DFT results

compound; symmetry; system; functional; remark; result
wurtzite Ga0.67Sc0.33N(0001) film sandwiched between N-terminated VN(111) electrodes under short-circuit conditions; -; tFE = 8 cation layers, ordered alloy (minority-cation zigzag chains), B1-VN strained to match the FE, single domain, abrupt electrode/FE interfaces; PBEsol on r2SCAN+rVV10 geometries; "the same calculation in HSE06 missed its lab check; an electrode reconstructed"; "electron SBH at the interface on the tail side of the polarization vector 2.27 eV; electron barrier Φe at the interface with positive bound polarization charge 1.94 eV; Schottky barrier for holes ΦBp (P away from the contact) 0.74 eV; hole barrier height for polarization directed toward the interface 1.07 eV"
amorphous In-Ga-Zn oxide (In:Ga:Zn = 1:4:1); -; O atom (bonded to 2 In, 1 Ga and 1 Zn at 1.83 to 2.28 Å), defect-free, quenched sample 7; HSE06 on r2SCAN geometries; "such values missed their lab check; a learned potential made the glass"; NQCC C_Q for ¹⁷O -3.40 MHz
monoclinic O2Zr; -; iridium on the zirconium site (Ir_Zr), spin state with total moment 2 μB for defect charge +1 and 1 μB for defect charge 0; DD-r2SCAN; the spin is unsure; "mass-weighted atomic displacement between the relaxed +1 and 0 charge states 1.65 amu^½ Å; max. atomic displacement, +1/0 0.12 angstrom"
reaction Ta((CH3)3CN)(N(CH3)2)(NH)* + H* → Ta((CH3)3CN)(NH)* + HN(CH3)2* on N-terminated ε-TaN(10-11); -; -; rev-vdW-DF2; "this method missed its lab check; the saddle is only one stage's, and another may be higher; DFT didn't follow the whole path"; ETS − EIS, with the reactants adsorbed separately as the initial state 2.47 eV
tetragonal BaTiO3; P4mm; Li on Ba's site; r2SCAN with HSE06 band edges; "the perfect host is probably unstable at 0 K; the host's gap is unsure; the carriers probably lie mostly on the host's atoms; this method missed its lab check"; "(+/-) thermodynamic transition level above the valence band edge 0.50 eV; (+/-) thermodynamic transition level below the conduction band edge 2.81 eV"
the aqueous cleavage of the Si-Ge bond of Si(SiH3)2(OH)-GeH3 (a cluster model of SiGe) by F⁻; -; 3 further explicit waters, etchant at 1 mol/L, associative path; ωB97M-V/C-PCM//B3LYP-D4; "this method missed its lab check; the change with temperature is unreliable; a lower path may exist; ωB97M-V's barriers for Ge and SiGe are far above those from measured etch rates"; lg(k/s⁻¹) per bond from Eyring theory at 80 °C and c(etchant) = 1 mol/L 5.6
self-trapped holes (a peroxide at charge +2) in amorphous Ga-Zn oxide (Ga:Zn = 1:5); -; charge +2, as a peroxide ion, with O bonded to Zn at 1.96 Å, Zn at 2.04 Å, Zn at 2.16 Å, and O bonded to Zn at 2.00 Å, Zn at 2.10 Å, Zn at 2.36 Å; r2SCAN; a learned potential made the glass; "O–O bond distance 1.502 angstrom; highest harmonic vibrational frequency of the defect atoms (host fixed) 848 1/cm; mean q_Bader of that O -0.71 e"
N diffusion along the Σ3 (112)[1-10] symmetric tilt grain boundary in fcc Rh; -; -; PBEsol; the same calculation in r2SCAN missed its lab check; "N interstitial migration barrier along [1-10] 0.39 eV; N interstitial migration barrier along [11-1] 1.53 eV"
Zr_Al near the a-ZrO2/a-Al2O3 interface; -; z = 1.0 Å into a-Al2O3 (z = 0 at interface 1), bonding neighbors: 5 O; HSE06; "one site in one model; a metastable level; the glass itself may hold the carrier; this method missed its lab check"; "defect level (+1/0) above EV of a-ZrO2 4.81 eV; trap depth below the conduction band of amorphous ZrO2, +1/0 transition 0.26 eV; defect level (+1/0) above EV of a-Al2O3 4.82 eV; trap depth below the conduction band of amorphous Al2O3, +1/0 transition 0.61 eV"
reaction Si2H6* → 2 SiH3* on Si-terminated IrSi(011) (axes b < a < c) precovered with 8.9 Cl per nm²; -; A = 1.57 nm²; optB88-vdW//rev-vdW-DF2; not checked against measurements; reaction energy at infinite separation of the adsorbed species -1.62 eV
cristobalite-like GeSe2; I-42d; manganese in an interstitial position (Mn_i), μi = μi(pure element) for every species; r2SCAN+rVV10 with HSE06 band edges; "a lower state may be missing; not checked against measurements"; "energy of defect formation with the Fermi level at the gap centre -0.16 eV; ground-state defect charge for EF − EV = Eg/2 2 e"
the reaction HfH(cyclo[CCHCHCHCH])(NH)* → HfH(NH)* + cyclo[CCHCHCHCH]* on Hf/N-terminated HfN(100); -; -; harmonic transition-state theory on RPBE//rev-vdW-DF2; a much lower path may exist; "log₁₀ of the forward rate constant kf (s⁻¹) at 200 °C -13.0; log₁₀ of the forward rate constant kf (s⁻¹) at 300 °C -8.4; log₁₀ of the forward rate constant kf (s⁻¹) at 400 °C -5.2; log10 of the backward rate constant in site⁻¹ s⁻¹ at 300 °C and unit coverages 6.2"
bare Pt(111) substrate; -; ordered monolayer of the alkyne C6H10 (R-C≡CH → RCC* + ½ H2, R = butyl), molecules packed at 3.75 per nm², 1 to a cell; rev-vdW-DF2; -; "number of gauche defects in the chains 0 per cell; mean number of surface anchoring bonds 4 per molecule; mean C_ads–Pt_surf bond length 2.08 angstrom"
gas-phase ligand exchange Ir(CH2CHCHCH2)Cp + AlCl3 → Ir(CH2CHCHCH2)Cl + AlCpCl2; -; -; PBE0-D3(BJ)//ωB97X-D3(BJ); not checked against measurements; 298 K reaction enthalpy 152.9 kJ/mol
(V_N + 2F) defect near the interface of SiO2 with the GaN(1-100) substrate; -; GaN side of interface 1, d = 0.5 Å; TASK; "one site in one model; a metastable level in HSE06; the same calculation in HSE06 missed its lab check"; +1/0 CTL relative to the GaN VBM 3.04 eV
clean Al(111) surface after addition of 3.6 Br/nm²; -; recoil ejection of AlBr from the surface, one run with AlBr recoiling as a unit at an initial 2.862 eV along the outward normal, bound to the surface by 6 Al–Al bonds, its Al starting 2.35 Å below the uppermost atom, 0.83 nm² supercell at 0 K; r2SCAN molecular dynamics; -; "AlBr displacement along the outward normal at t = 23.44 fs 0.53 angstrom; AlBr displacement along the outward normal at t = 46.82 fs 1.03 angstrom; AlBr displacement along the outward normal at t = 74.09 fs 1.54 angstrom; AlBr displacement along the outward normal at t = 105.25 fs 2.01 angstrom; AlBr displacement along the outward normal at t = 152 fs 2.50 angstrom; AlBr displacement along the outward normal at t = 222.13 fs 3.02 angstrom"
amorphous In-Zn oxide (In:Zn = 1:5); -; "Zn atom (bonded to 4 O; to 3 O without the defect; 3.05 Å from the defect) at an O vacancy holding one H (charge +1; as H on metal; the missing O was bonded to 1 In and 3 Zn; nearest metals Zn at 2.1 Å, Zn at 2.2 Å, Zn at 2.4 Å, In at 2.4 Å and Zn at 3.1 Å)"; LAK on r2SCAN geometries; "such values missed their lab check; a learned potential made the glass"; ⁶⁷Zn quadrupole coupling constant (C_Q) -24.6 MHz
reactant complex of the gas-phase ligand exchange Ti(N(CH3)2)2Cl2 + Al(CH3)3 → Ti(N(CH3)2)2(CH3)Cl + Al(CH3)2Cl; -; spin multiplicity 1; r2SCAN-D4//ωB97X-D3(BJ); not checked against measurements; enthalpy relative to the separated reactants at 298 K -70.1 kJ/mol
cubic BN; F-43m; calcium on the boron site (Ca_B); DD-RSH-CAM; "not converged with the cell's size; this method missed its lab check on levels"; "ZPL position for electron capture by a center of charge 0 4.62 eV; lattice relaxation energy for electron capture by the 0 charge state 0.78 eV; average phonon energy for electron capture in charge state 0 117 meV; lower bound on the Huang–Rhys factor S for electron capture in charge state 0 6.6; classical electron capture barrier for charge state 0 4.76 eV; luminescence peak if a centre of charge 0 captures an electron radiatively 3.84 eV"
antipolar orthorhombic (Pbca) ZrO2 with Be on 3.12% of the cation sites and compensating vacancies on 1.56% of the O sites; -; clamped to the polar phase's (001) plane at 0% biaxial strain, in its own lowest orientation, one quasi-random Zr31BeO63 cell; r2SCAN; not checked against measurements; energy referenced to the polar Pca21 film -6.5 meV per formula unit
wurtzite GaN; P63mc; F on N's site next to Mn on Ga's site, charge -1, spin 5/2, about C1 symmetry, nucleus: N with 3 Ga at 1.89 to 1.92 Å and 1 Mn at 2.09 Å, 2.09 Å from the atom with the most spin; HSE06; -; "¹⁴N Fermi contact hyperfine constant 1.90 MHz; axial part b of the ¹⁴N hyperfine interaction (A∥ = a_iso + 2b) 0.43 MHz; ¹⁴N quadrupole coupling constant e²qQ/h -1.61 MHz; electric field gradient asymmetry parameter 0.26; Voronoi spin population of the atom 0.062 electrons; Ns↑ − Ns↓ in the atom's PAW sphere 0.003 electrons"
HF attack on a Ti(OH)3-OTi(OH)3 cluster representing TiO2 with Ti–O bond rupture in aqueous medium; -; 2 additional explicit waters, etchant concentration 1 mol/L, via initial coordination of the entering group to the metal; ωB97M-V/C-PCM//B3LYP-D4; "this method missed its lab check; includes the metal's uptake of water; the metal may hold too few waters; forms with a further bridge, which can be much lower, were left out"; "free energy of the pre-reaction complex with respect to the isolated reactants at 25 °C 2.6 kJ/mol; ΔG‡(TS1) vs. separated reactants (Ti–F formation, 25 °C) 15.3 kJ/mol; free energy at 25 °C of the intermediate with the bond unbroken and a new non-aqua ligand on the metal centre, relative to the isolated reactants -40.6 kJ/mol; Gibbs free energy of TS2 (Ti–O bond cleavage) relative to the separated reactants at 25 °C 21.2 kJ/mol; free energy of the product complex with respect to the isolated reactants at 25 °C -0.7 kJ/mol"
amorphous indium gallium oxide with an atomic In:Ga ratio of 1:2; -; O atom (bonded to 3 Ga at 1.80 to 2.00 Å), defect-free quenched configuration #4; HSE06 on r2SCAN geometries; "such values missed their lab check; a learned potential made the glass"; NQCC C_Q for ¹⁷O 5.92 MHz
interstitial Ga near the a-SiO2/a-InGaZnO4 interface in structure model 2; -; 2.3 Å from interface 2 in a-SiO2, bonded to 4 O for q = +3 and to 1 O for q = +1; TASK; "one site in one model; shallow levels aren't counted; its depth differs with its charge"; "stable charge state q at EF = EV (amorphous InGaZnO4) 3 e; q(EF = E_CBM), a-InGaZnO4 1 e"